First-principles data

* GaCu2Mn (Fm-3m), Co-on-Mn substitution, 1 in 8: PBEsol+DMFT largest long-lived d-shell local moment in the paramagnetic state 3.380 Bohr magnetons, max. instantaneous d moment 3.540 Bohr magnetons